## Pd₃Pt₂NiSi₂Ge (Pm)
DFT (r2SCAN) results
mean distance from Ge to its 9 nearest neighbours: 2.630 Å
mean distance from Si to its 9 nearest neighbours: 2.496 Å